Relaxed structures from a DFT study of these cases:
- an O vacancy with added H near the interface of amorphous Al2O3 on SnO(001)
- an O vacancy near the interface of amorphous Al2O3 on SnO(001)

They can include metastable forms and reference structures, such as a clean host or a free molecule. Learned potentials proposed many of the starting structures, and made any amorphous part.

A periodic cell (Al50HO122Sn48, charge +2, net moment 1 μB), relaxed in r2SCAN+rVV10:
221
Lattice="10.7281 0 0 0 10.7281 0 0 0 28.4067" pbc="T T T"
Sn 7.052 2.121 1.591
Sn 4.492 4.829 1.609
Sn 9.939 4.881 1.583
Sn 7.105 7.527 1.579
Sn 9.658 10.249 1.601
Sn 1.724 2.223 1.655
Sn 1.773 7.636 1.847
Sn 4.227 10.192 1.83
O 8.528 3.493 2.614
O 0.263 0.906 2.722
O 8.566 6.183 2.7
O 5.652 8.815 2.747
O 5.608 0.772 2.78
O 8.288 0.829 2.846
O 5.843 3.447 2.828
O 3.16 3.556 2.838
O 5.879 6.136 2.782
O 3.193 6.252 2.757
O 8.343 8.864 2.815
O 0.286 8.966 2.81
O 2.926 0.882 2.925
O 0.474 3.585 2.896
O 0.525 6.277 2.859
O 2.968 8.907 3.114
Sn 9.732 2.21 3.902
Sn 7.23 4.811 3.863
Sn 9.743 7.55 3.935
Sn 7.004 10.188 3.94
Sn 4.417 2.197 3.984
Sn 1.835 4.884 3.985
Sn 4.496 7.47 3.995
Sn 1.545 10.323 4.036
Sn 7.112 2.077 6.432
Sn 1.738 2.203 6.426
Sn 9.923 4.792 6.419
Sn 7.149 7.447 6.436
Sn 4.32 10.194 6.421
Sn 4.567 4.843 6.453
Sn 1.788 7.568 6.462
Sn 9.676 10.149 6.462
O 0.299 0.832 7.489
O 8.561 3.403 7.528
O 3.23 6.241 7.547
O 5.699 8.81 7.475
O 5.657 0.759 7.552
O 2.979 0.868 7.598
O 3.192 3.55 7.581
O 8.596 6.083 7.554
O 0.548 6.19 7.602
O 0.327 8.87 7.631
O 8.335 0.714 7.66
O 5.878 3.435 7.651
O 0.504 3.518 7.693
O 5.918 6.131 7.681
O 8.375 8.74 7.704
O 3.02 8.918 7.724
Sn 4.43 2.132 8.727
Sn 9.812 2.11 8.731
Sn 7.26 4.747 8.72
Sn 1.891 4.869 8.717
Sn 9.825 7.443 8.738
Sn 4.48 7.542 8.747
Sn 6.978 10.115 8.731
Sn 1.643 10.265 8.729
Sn 10.335 4.698 11.136
Sn 4.499 4.981 11.061
Sn 1.75 1.995 11.163
Sn 9.755 10.095 11.16
Sn 7.247 1.726 11.265
Sn 7.296 6.995 11.423
Sn 1.902 7.751 11.569
O 0.117 0.836 12.114
O 3.4 3.583 12.137
Sn 4.037 10.662 12.294
O 8.064 0.095 12.35
O 6.193 5.41 12.356
O 8.88 5.729 12.39
O 0.833 6.046 12.37
O 3.505 6.334 12.372
O 10.689 8.64 12.369
H 4.903 2.334 12.454
O 8.391 2.969 12.54
O 5.514 1.575 12.598
O 0.595 3.403 12.563
O 5.391 9.171 13.052
O 7.987 7.998 13.189
Sn 2.205 4.668 13.426
O 2.627 8.577 13.447
Sn 9.905 7.191 13.501
Sn 10.019 2 13.621
Sn 7.542 4.527 13.68
Sn 4.397 7.495 13.965
Sn 7.199 9.765 13.953
O 3.395 0.503 14.312
Sn 1.763 9.946 14.772
Sn 4.246 2.076 15.505
O 10.596 4.513 15.563
Al 10.547 6.501 15.957
O 1.712 6.159 16.203
O 3.071 8.813 16.341
Al 1.445 4.421 16.415
O 2.602 3.178 16.729
O 0.034 8.097 16.666
O 8.991 5.903 16.893
Al 9.606 4.248 17.015
O 3.546 0.807 17.156
Al 2.516 7.374 17.171
O 0.539 1.43 17.306
O 8.853 10.621 17.315
O 8.659 2.844 17.499
Al 3.879 9.86 17.502
Al 9.806 9.117 17.64
Al 2.151 1.79 17.732
O 5.713 3.738 17.723
Al 9.666 1.362 17.866
O 5.588 9.34 17.926
O 0.369 4.531 17.997
O 8.207 8.383 17.991
Al 7.307 10.08 18.152
Al 7.026 2.779 18.337
Al 8.28 6.668 18.308
O 4.011 6.95 18.251
O 6.667 1.078 18.655
O 6.579 6.421 18.658
O 1.629 7.057 18.696
Al 5.487 7.796 18.847
O 2.831 9.569 18.918
Al 5.828 4.848 19.056
O 10.61 9.321 19.236
Al 0.449 5.776 19.325
O 2.311 1.763 19.545
O 9.397 6.05 19.542
O 9.51 1.151 19.588
Al 3.17 6.152 19.661
O 7.176 3.918 19.763
Al 1.431 8.5 19.894
O 7.63 9.995 19.948
Al 2.891 0.127 20.127
O 1.915 4.898 20.075
O 4.565 5.181 20.267
Al 6.41 0.649 20.448
Al 9.456 9.964 20.469
O 5.644 8.249 20.587
O 4.523 0.467 20.67
Al 2.104 3.197 20.682
O 0.48 7.14 20.785
O 2.971 7.356 20.957
Al 9.964 1.904 21.066
O 1.813 9.835 21.139
O 6.247 2.191 21.35
Al 9.361 6.554 21.331
O 8.873 8.337 21.298
O 0.605 2.901 21.463
Al 7.166 8.88 21.497
O 3.598 3.103 21.632
Al 7.261 3.763 21.581
O 10.032 0.28 21.82
O 8.854 3.039 21.821
O 7.8 5.682 21.841
Al 4.445 7.844 21.873
Al 4.641 1.73 21.958
Al 1.387 6.312 22.11
O 6.802 10.562 22.075
Al 4.296 4.757 22.154
O 10.52 5.438 22.321
O 4.927 6.377 22.648
O 2.586 5.172 22.823
Al 2.044 9.317 22.808
O 5.956 4.207 22.933
O 3.817 9.121 22.928
Al 10.074 3.784 22.955
O 6.777 8.115 23.036
Al 6.663 6.219 23.105
O 1.435 7.701 23.253
O 4.333 1.004 23.514
Al 7.324 0.495 23.597
Al 10.456 0.455 23.563
O 1.33 10.506 23.828
O 10.494 2.194 23.853
O 7.221 2.165 24.073
O 8.881 10.561 24.086
O 9.033 4.279 24.321
Al 4.608 9.856 24.357
O 3.94 3.561 24.576
Al 2.602 4.717 24.585
Al 5.793 3.235 24.651
O 7.081 6.505 24.798
O 6.348 10.283 24.786
Al 6.854 8.317 24.871
Al 1.38 7.32 24.982
Al 3.671 1.714 25.074
O 0.993 4.205 25.098
O 5.06 8.278 25.209
Al 8.305 2.859 25.427
O 2.831 6.313 25.39
Al 0.437 2.449 25.528
O 10.588 6.609 25.454
O 3.546 10.524 25.608
O 2.035 1.744 25.675
Al 9.997 4.921 25.686
O 1.377 8.808 25.805
Al 1.629 10.628 25.809
O 10.621 0.483 25.868
O 5.233 1.927 25.858
O 6.905 3.913 25.868
Al 9.025 10.473 25.883
O 8.382 8.742 25.977
Al 6.988 5.597 26.32
Al 4.247 7.114 26.298
Al 6.258 0.633 26.405
O 7.962 1.086 26.362
O 9.799 3.206 26.411
Al 9.499 7.443 26.662
O 8.688 5.856 26.829
O 5.48 6.122 26.957
O 3.362 8.162 27.421
Al 3.817 9.917 27.417
O 5.492 10.355 27.535
Al 1.517 8.612 27.628
O 2.049 10.34 27.649
O 10.574 8.091 27.846

A periodic cell (Al50HO122Sn48, charge +3), relaxed in r2SCAN+rVV10:
221
Lattice="10.7281 0 0 0 10.7281 0 0 0 28.4067" pbc="T T T"
Sn 7.106 2.193 1.612
Sn 4.534 4.85 1.628
Sn 9.978 4.922 1.607
Sn 7.163 7.601 1.603
Sn 9.738 10.282 1.64
Sn 1.767 2.191 1.689
Sn 4.288 10.202 1.832
Sn 1.823 7.614 1.867
O 8.564 3.577 2.676
O 8.609 6.26 2.723
O 5.665 0.828 2.78
O 0.324 0.897 2.828
O 3.196 3.529 2.844
O 3.236 6.222 2.822
O 5.923 6.197 2.782
O 5.725 8.874 2.815
O 0.36 8.96 2.843
O 8.351 0.911 2.862
O 5.885 3.509 2.876
O 0.512 3.578 2.903
O 0.569 6.267 2.916
O 8.414 8.94 2.862
O 2.986 0.857 2.976
O 3.037 8.872 3.135
Sn 9.779 2.253 3.938
Sn 7.268 4.888 3.882
Sn 4.468 2.209 3.994
Sn 1.879 4.862 4.003
Sn 4.549 7.493 4.019
Sn 9.8 7.586 3.964
Sn 7.068 10.264 3.96
Sn 1.627 10.294 4.077
Sn 7.163 2.204 6.424
Sn 4.607 4.867 6.424
Sn 1.788 2.14 6.463
Sn 9.989 4.865 6.469
Sn 1.866 7.514 6.504
Sn 7.241 7.593 6.463
Sn 4.429 10.197 6.484
Sn 9.794 10.196 6.48
O 3.214 3.494 7.523
O 0.378 0.801 7.629
O 5.74 0.869 7.573
O 8.428 0.865 7.617
O 8.596 3.54 7.569
O 3.299 6.163 7.627
O 5.971 6.231 7.607
O 8.657 6.227 7.575
O 0.444 8.842 7.606
O 5.815 8.911 7.628
O 3.067 0.808 7.669
O 0.555 3.487 7.702
O 5.904 3.547 7.665
O 0.642 6.148 7.712
O 3.142 8.829 7.734
O 8.492 8.902 7.748
Sn 4.485 2.192 8.712
Sn 9.832 2.167 8.723
Sn 7.29 4.897 8.729
Sn 1.98 4.814 8.752
Sn 4.579 7.502 8.788
Sn 9.902 7.52 8.803
Sn 1.75 10.178 8.784
Sn 7.117 10.269 8.765
Sn 1.661 2.058 11.077
Sn 7.341 2.013 11.161
Sn 9.994 4.771 11.153
Sn 4.515 4.46 11.278
Sn 10.009 10.084 11.3
Sn 7.033 7.985 11.434
Sn 2.06 7.513 11.525
O 3.128 3.155 12.193
O 8.519 3.4 12.238
O 0.487 0.791 12.295
O 0.462 3.401 12.316
O 0.406 8.62 12.338
Sn 4.275 10.685 12.323
O 8.479 0.675 12.386
O 0.789 6.007 12.439
O 8.787 6.021 12.374
O 3.464 5.816 12.55
O 5.957 9.48 12.611
O 5.871 1.487 12.733
O 6.131 6.633 12.698
O 8.529 8.729 12.842
H 5.406 2.294 13.005
O 3.129 8.483 13.188
Sn 1.985 4.477 13.441
Sn 7.299 4.914 13.39
Sn 10.003 7.32 13.43
Sn 9.921 2.049 13.507
Sn 7.43 10.249 13.879
Sn 4.501 7.033 13.988
O 3.669 0.367 14.327
Sn 2.026 9.777 14.576
O 10.514 4.545 15.525
Sn 4.236 2.145 15.637
Al 10.475 6.506 15.921
O 1.669 6.147 16.145
O 3.081 8.767 16.322
Al 1.378 4.409 16.373
O 10.702 8.082 16.653
O 2.552 3.183 16.759
O 8.905 5.9 16.854
Al 9.535 4.251 16.982
Al 2.488 7.337 17.141
O 3.493 0.806 17.152
O 0.477 1.423 17.243
O 8.8 10.602 17.293
O 8.596 2.834 17.452
Al 3.84 9.846 17.483
Al 9.757 9.101 17.63
Al 2.073 1.772 17.73
O 5.641 3.682 17.697
Al 9.611 1.354 17.827
O 5.546 9.323 17.913
O 0.305 4.525 17.951
O 8.154 8.37 17.988
Al 7.261 10.062 18.149
O 3.969 6.914 18.232
Al 6.981 2.753 18.322
Al 8.223 6.652 18.29
O 6.614 1.055 18.636
O 6.521 6.391 18.625
O 1.585 7.033 18.663
Al 5.438 7.772 18.828
O 2.783 9.555 18.891
Al 5.763 4.82 19.024
O 10.566 9.309 19.221
Al 0.399 5.759 19.294
O 9.464 1.162 19.549
O 2.238 1.737 19.535
O 9.345 6.029 19.514
Al 3.117 6.123 19.639
O 7.118 3.9 19.729
Al 1.387 8.476 19.869
O 7.591 9.989 19.941
O 1.858 4.87 20.042
Al 2.839 0.105 20.111
O 4.512 5.151 20.245
Al 6.36 0.631 20.435
Al 9.411 9.934 20.457
O 4.472 0.451 20.649
O 5.602 8.228 20.567
Al 2.049 3.179 20.672
O 0.433 7.116 20.757
O 2.923 7.335 20.929
Al 9.909 1.898 21.034
O 1.765 9.809 21.12
O 6.198 2.176 21.328
Al 9.312 6.531 21.308
O 8.826 8.316 21.28
O 0.549 2.889 21.458
Al 7.119 8.862 21.485
O 3.545 3.082 21.616
Al 7.21 3.751 21.555
O 9.98 0.272 21.787
O 8.801 3.027 21.801
O 7.747 5.663 21.815
Al 4.395 7.821 21.848
Al 4.592 1.713 21.939
Al 4.248 4.737 22.136
Al 1.333 6.294 22.092
O 6.745 10.543 22.064
O 10.467 5.423 22.304
O 4.881 6.358 22.627
O 2.537 5.155 22.801
Al 1.997 9.298 22.79
Al 10.026 3.766 22.935
O 5.91 4.188 22.915
O 3.771 9.097 22.908
O 6.738 8.096 23.025
Al 6.617 6.201 23.089
O 1.387 7.682 23.237
Al 10.411 0.443 23.526
O 4.29 0.982 23.495
Al 7.282 0.48 23.579
O 10.442 2.176 23.843
O 1.277 10.486 23.81
O 7.181 2.148 24.061
O 8.843 10.547 24.067
O 8.993 4.265 24.309
Al 4.571 9.84 24.327
Al 5.753 3.221 24.633
O 3.897 3.546 24.555
Al 2.559 4.7 24.564
O 7.038 6.486 24.785
O 6.31 10.266 24.773
Al 6.819 8.298 24.859
Al 3.628 1.701 25.049
Al 1.342 7.303 24.965
O 0.953 4.186 25.085
O 5.023 8.266 25.201
Al 8.266 2.847 25.411
O 2.796 6.296 25.373
Al 0.393 2.43 25.515
O 10.556 6.593 25.453
O 3.503 10.499 25.581
O 1.994 1.724 25.657
Al 9.961 4.905 25.671
O 5.188 1.911 25.838
O 1.335 8.792 25.794
Al 1.584 10.614 25.789
O 10.581 0.468 25.878
O 6.863 3.898 25.855
Al 8.986 10.461 25.863
O 8.354 8.727 25.973
Al 6.954 5.582 26.308
Al 4.214 7.092 26.282
Al 6.216 0.617 26.38
O 7.92 1.068 26.354
O 9.759 3.193 26.401
Al 9.473 7.429 26.662
O 8.651 5.845 26.827
O 5.452 6.116 26.962
O 3.327 8.14 27.41
Al 3.782 9.894 27.361
O 5.443 10.36 27.531
Al 1.488 8.596 27.608
O 2.029 10.319 27.644
O 10.558 8.057 27.861

A periodic cell (Al50HO122Sn48, charge +1), relaxed in r2SCAN+rVV10:
221
Lattice="10.7281 0 0 0 10.7281 0 0 0 28.4067" pbc="T T T"
Sn 7.099 2.225 1.627
Sn 9.963 4.928 1.633
Sn 7.143 7.618 1.616
Sn 9.705 10.297 1.648
Sn 1.76 2.222 1.704
Sn 4.518 4.882 1.652
Sn 4.261 10.242 1.843
Sn 1.798 7.63 1.876
O 8.56 3.587 2.7
O 8.592 6.276 2.72
O 0.307 0.907 2.799
O 5.646 0.865 2.757
O 5.903 6.233 2.792
O 3.215 6.258 2.829
O 5.691 8.911 2.789
O 0.327 8.966 2.824
O 8.333 0.921 2.86
O 5.878 3.545 2.87
O 0.507 3.586 2.909
O 3.192 3.558 2.853
O 0.551 6.275 2.91
O 8.38 8.955 2.868
O 2.97 0.884 2.982
O 3.008 8.911 3.108
Sn 7.25 4.915 3.914
Sn 4.464 2.241 4.016
Sn 9.773 2.257 3.961
Sn 1.863 4.881 4.032
Sn 4.529 7.532 4.035
Sn 9.776 7.602 3.982
Sn 7.038 10.288 3.97
Sn 1.597 10.314 4.085
Sn 1.806 2.159 6.505
Sn 7.171 2.248 6.489
Sn 4.585 4.908 6.529
Sn 9.955 4.857 6.514
Sn 1.846 7.511 6.532
Sn 7.2 7.614 6.521
Sn 4.392 10.241 6.499
Sn 9.749 10.199 6.514
O 5.738 0.917 7.547
O 0.383 0.783 7.605
O 3.224 3.513 7.596
O 8.618 6.234 7.607
O 0.402 8.834 7.594
O 5.772 8.961 7.602
O 3.06 0.826 7.726
O 8.424 0.876 7.663
O 0.533 3.464 7.686
O 8.594 3.549 7.665
O 5.914 3.593 7.716
O 0.591 6.146 7.701
O 3.263 6.207 7.707
O 5.938 6.284 7.688
O 3.091 8.869 7.724
O 8.446 8.916 7.797
Sn 4.5 2.207 8.786
Sn 9.861 2.158 8.776
Sn 1.926 4.821 8.83
Sn 7.272 4.927 8.811
Sn 9.889 7.515 8.822
Sn 1.716 10.185 8.791
Sn 7.059 10.303 8.794
Sn 4.54 7.571 8.857
Sn 1.834 2.069 11.158
Sn 10.025 4.68 11.229
Sn 7.369 2.034 11.254
Sn 4.726 4.772 11.305
Sn 10.013 10.136 11.298
Sn 7.098 7.945 11.435
Sn 1.949 7.469 11.567
O 3.261 3.29 12.209
O 0.532 0.724 12.325
O 8.669 5.989 12.28
Sn 4.188 10.66 12.253
O 0.583 3.33 12.393
O 8.679 3.269 12.404
O 5.927 6.588 12.409
O 0.203 8.557 12.379
O 8.446 0.542 12.504
O 0.722 5.937 12.487
O 5.761 1.464 12.68
H 5.24 2.29 12.716
O 3.403 5.973 12.682
O 5.784 9.389 12.7
O 8.248 8.521 13.143
O 2.991 8.645 13.13
Sn 7.156 4.772 13.315
Sn 2.086 4.488 13.457
Sn 9.838 7.211 13.461
Sn 10.009 1.983 13.581
Sn 4.596 7.333 13.877
Sn 7.299 10.193 13.958
O 3.498 0.442 14.259
Sn 1.867 9.832 14.519
Sn 4.205 2.076 15.494
O 10.517 4.514 15.514
Al 10.471 6.476 15.902
O 1.663 6.133 16.139
Al 1.415 4.38 16.272
O 3.045 8.761 16.309
O 2.556 3.158 16.744
O 10.713 8.044 16.67
O 8.924 5.872 16.874
Al 9.559 4.226 16.97
O 3.507 0.779 17.131
Al 2.467 7.334 17.116
O 0.502 1.355 17.286
O 8.807 10.59 17.291
Al 3.827 9.823 17.449
O 8.62 2.814 17.469
Al 9.764 9.088 17.612
Al 2.106 1.755 17.705
O 5.67 3.708 17.704
Al 9.627 1.333 17.83
O 0.325 4.496 17.943
O 5.545 9.318 17.905
O 8.161 8.36 17.978
Al 7.26 10.052 18.124
O 3.977 6.908 18.226
Al 6.991 2.754 18.305
Al 8.239 6.641 18.284
O 6.63 1.055 18.634
O 6.54 6.397 18.652
O 1.601 7.021 18.665
Al 5.442 7.769 18.814
O 2.796 9.534 18.889
Al 5.788 4.822 19.03
O 10.57 9.303 19.209
Al 0.411 5.733 19.259
O 2.27 1.727 19.526
O 9.366 6.027 19.516
O 9.467 1.127 19.558
Al 3.128 6.118 19.624
O 7.139 3.892 19.738
Al 1.385 8.476 19.848
O 7.589 9.972 19.924
Al 2.861 0.093 20.092
O 1.869 4.869 20.053
O 4.524 5.146 20.245
Al 6.375 0.625 20.42
Al 9.416 9.942 20.437
O 4.49 0.438 20.648
Al 2.069 3.166 20.65
O 5.605 8.223 20.562
O 0.446 7.126 20.757
O 2.935 7.301 20.947
Al 9.93 1.881 21.03
O 1.785 9.8 21.11
O 6.214 2.164 21.329
Al 9.347 6.534 21.297
O 8.839 8.316 21.27
O 0.571 2.873 21.442
Al 7.13 8.854 21.466
O 3.56 3.073 21.611
Al 7.232 3.738 21.55
O 10.002 0.258 21.788
O 8.824 3.013 21.797
O 7.78 5.656 21.817
Al 4.411 7.808 21.845
Al 4.606 1.702 21.932
Al 4.267 4.731 22.121
Al 1.373 6.29 22.063
O 6.771 10.536 22.052
O 10.502 5.414 22.293
O 4.907 6.348 22.625
O 2.564 5.147 22.803
Al 2.016 9.285 22.777
Al 10.055 3.759 22.919
O 5.929 4.177 22.907
O 3.79 9.089 22.905
O 6.757 8.091 23.012
Al 6.644 6.197 23.077
O 1.411 7.67 23.229
Al 10.436 0.432 23.526
O 4.307 0.975 23.491
Al 7.304 0.468 23.568
O 10.474 2.168 23.831
O 1.304 10.473 23.802
O 7.203 2.138 24.048
O 8.864 10.539 24.061
O 9.02 4.253 24.295
Al 4.585 9.829 24.331
Al 5.774 3.211 24.621
O 3.919 3.534 24.558
Al 2.584 4.694 24.561
O 7.065 6.48 24.771
Al 6.836 8.291 24.845
O 6.328 10.256 24.76
Al 1.363 7.294 24.957
Al 3.652 1.687 25.052
O 0.979 4.177 25.085
O 5.042 8.253 25.186
Al 8.288 2.835 25.397
O 2.815 6.289 25.372
O 10.573 6.583 25.435
Al 0.417 2.421 25.506
O 3.53 10.497 25.588
O 2.015 1.714 25.652
Al 9.982 4.895 25.661
O 5.216 1.901 25.831
O 6.887 3.889 25.836
O 1.368 8.778 25.79
Al 1.612 10.598 25.791
O 10.605 0.455 25.855
Al 9.009 10.448 25.858
O 8.369 8.716 25.954
O 7.944 1.059 26.337
Al 6.973 5.572 26.294
Al 4.231 7.092 26.281
Al 6.241 0.605 26.375
O 9.779 3.179 26.386
Al 9.487 7.417 26.647
O 8.671 5.83 26.805
O 5.468 6.1 26.932
O 3.353 8.14 27.411
Al 3.804 9.898 27.406
O 5.479 10.333 27.511
Al 1.507 8.585 27.619
O 2.037 10.313 27.633
O 10.566 8.062 27.828

A periodic cell (Al50HO122Sn48, charge +3), relaxed in r2SCAN+rVV10:
221
Lattice="10.7281 0 0 0 10.7281 0 0 0 28.4067" pbc="T T T"
Sn 7.052 2.02 1.6
Sn 4.499 4.695 1.598
Sn 9.937 4.783 1.577
Sn 7.107 7.434 1.579
Sn 9.652 10.161 1.604
Sn 1.718 2.1 1.652
Sn 1.77 7.519 1.819
Sn 4.231 10.066 1.829
O 8.527 3.409 2.618
O 0.261 0.801 2.749
O 3.193 6.116 2.728
O 8.567 6.098 2.693
O 5.608 0.654 2.777
O 3.162 3.421 2.834
O 5.881 6.02 2.761
O 5.653 8.7 2.769
O 8.343 8.778 2.823
O 0.287 8.86 2.796
O 2.923 0.745 2.921
O 8.283 0.748 2.868
O 5.845 3.331 2.854
O 0.471 3.481 2.89
O 0.528 6.172 2.857
O 2.97 8.767 3.108
Sn 9.732 2.118 3.907
Sn 7.233 4.717 3.856
Sn 9.75 7.452 3.923
Sn 7.003 10.089 3.946
Sn 4.412 2.067 3.98
Sn 1.841 4.769 3.967
Sn 4.487 7.335 3.98
Sn 1.547 10.194 4.029
Sn 1.732 2.044 6.438
Sn 7.098 1.977 6.407
Sn 4.561 4.671 6.43
Sn 9.932 4.683 6.416
Sn 7.158 7.351 6.417
Sn 4.321 10.027 6.428
Sn 1.791 7.418 6.461
Sn 9.699 10.035 6.451
O 5.663 0.623 7.527
O 0.304 0.694 7.535
O 8.556 3.32 7.516
O 3.227 6.05 7.538
O 8.599 6.004 7.532
O 5.711 8.678 7.538
O 8.34 0.638 7.633
O 2.982 0.684 7.6
O 3.184 3.37 7.589
O 5.919 5.993 7.623
O 0.553 6.056 7.638
O 0.334 8.731 7.626
O 5.873 3.302 7.675
O 0.5 3.376 7.721
O 3.038 8.723 7.745
O 8.389 8.664 7.702
Sn 4.428 1.969 8.715
Sn 9.775 1.99 8.707
Sn 1.897 4.724 8.709
Sn 7.26 4.652 8.696
Sn 4.495 7.347 8.73
Sn 9.82 7.337 8.73
Sn 6.995 10.026 8.71
Sn 1.658 10.097 8.745
Sn 4.514 4.676 11.11
Sn 9.754 10.063 11.127
Sn 7.217 1.707 11.236
Sn 10.293 4.607 11.174
Sn 1.829 1.87 11.287
Sn 7.253 6.931 11.382
Sn 2.007 7.44 11.417
Sn 4.378 10.186 11.485
O 0.07 0.771 12.216
O 3.325 3.325 12.227
O 8.051 0.056 12.256
O 3.465 6.059 12.326
O 5.494 1.115 12.443
O 6.181 5.338 12.364
O 8.872 5.69 12.394
O 0.777 5.979 12.372
O 2.749 0.361 12.469
O 0.087 8.75 12.451
H 4.805 1.797 12.579
O 8.32 2.924 12.591
O 0.567 3.328 12.621
O 5.394 8.938 12.879
O 8.068 8.02 13.045
O 2.622 8.354 13.225
Sn 2.193 4.544 13.483
Sn 9.945 7.189 13.452
Sn 9.939 1.995 13.681
Sn 7.544 4.541 13.701
Sn 7.135 9.723 13.833
Sn 1.484 10.034 13.808
Sn 4.321 7.416 13.955
O 10.681 4.621 15.521
Al 10.627 6.667 15.935
O 1.753 6.278 16.2
Sn 4.687 2.754 16.312
O 3.288 8.84 16.339
Al 1.478 4.55 16.486
O 0.065 8.26 16.635
O 9.032 6.064 16.832
Al 9.604 4.398 16.894
O 2.742 3.458 17.064
O 8.597 3 17.198
Al 2.588 7.498 17.159
O 3.66 0.997 17.253
O 0.579 1.632 17.284
O 8.899 0.024 17.374
Al 3.92 9.98 17.47
Al 9.842 9.238 17.643
Al 9.664 1.584 17.702
Al 2.19 1.896 17.781
O 5.794 3.617 17.87
O 0.323 4.648 17.972
O 8.243 8.487 18.009
O 5.631 9.419 17.971
Al 7.34 10.161 18.201
Al 8.297 6.76 18.27
O 4.038 6.952 18.262
Al 7.379 2.751 18.585
O 6.592 6.449 18.606
O 6.643 1.115 18.688
O 1.64 7.133 18.67
Al 5.492 7.843 18.821
O 2.827 9.657 18.883
Al 5.874 4.883 19.12
O 9.115 1.945 19.347
Al 0.438 5.868 19.312
O 10.613 9.402 19.267
O 9.369 6.123 19.536
O 2.267 1.806 19.584
Al 3.174 6.181 19.651
O 7.23 4.027 19.838
Al 1.483 8.539 19.886
O 7.724 10.074 19.996
Al 2.876 0.177 20.126
O 1.893 4.958 20.07
O 4.565 5.196 20.272
Al 6.376 0.693 20.47
O 5.658 8.285 20.576
Al 9.457 9.763 20.564
O 4.501 0.516 20.682
Al 2.053 3.256 20.696
O 0.471 7.191 20.772
Al 9.821 2.092 20.909
O 2.977 7.423 20.915
O 1.807 9.871 21.135
O 6.212 2.255 21.347
Al 9.307 6.522 21.348
O 0.516 2.97 21.406
O 8.829 8.303 21.389
Al 7.118 8.921 21.53
O 9.963 0.417 21.574
O 3.548 3.147 21.646
Al 7.215 3.822 21.669
O 8.79 3.091 21.903
O 7.746 5.717 21.882
Al 4.431 7.896 21.862
Al 4.604 1.783 21.967
Al 1.344 6.347 22.109
O 6.748 10.602 22.083
Al 4.249 4.796 22.175
O 10.483 5.471 22.319
O 4.879 6.422 22.642
O 2.538 5.207 22.824
Al 2.026 9.357 22.81
O 3.797 9.166 22.924
Al 10.05 3.816 22.981
O 5.9 4.259 22.968
Al 6.604 6.267 23.136
O 6.713 8.158 23.052
O 1.416 7.739 23.24
Al 10.431 0.559 23.355
O 4.309 1.046 23.518
Al 7.289 0.56 23.595
O 10.503 2.239 23.833
O 1.237 10.553 23.765
O 8.899 10.658 23.993
O 7.168 2.227 24.07
O 9.001 4.319 24.335
Al 4.587 9.896 24.358
O 3.899 3.598 24.59
Al 2.555 4.746 24.597
Al 5.745 3.281 24.685
O 7.047 6.554 24.816
O 6.335 10.321 24.779
Al 6.825 8.366 24.887
Al 1.352 7.363 24.972
Al 3.639 1.744 25.081
O 0.951 4.231 25.105
O 5.032 8.323 25.218
Al 8.264 2.907 25.436
O 2.799 6.349 25.379
O 10.564 6.644 25.436
Al 0.389 2.451 25.544
O 3.504 10.555 25.594
O 2.005 1.777 25.67
Al 9.974 4.954 25.698
O 1.336 8.86 25.781
Al 9.033 10.534 25.814
Al 1.583 10.677 25.823
O 10.602 0.552 25.945
O 5.199 1.958 25.871
O 6.868 3.957 25.888
O 8.388 8.804 25.924
O 7.941 1.122 26.31
Al 6.962 5.642 26.34
Al 4.216 7.142 26.291
Al 6.239 0.669 26.407
O 9.759 3.24 26.415
Al 9.483 7.491 26.64
O 8.667 5.907 26.83
O 5.446 6.157 26.965
O 3.32 8.185 27.399
Al 3.792 9.935 27.406
O 5.465 10.38 27.52
Al 1.494 8.637 27.61
O 2.031 10.361 27.656
O 10.56 8.112 27.836
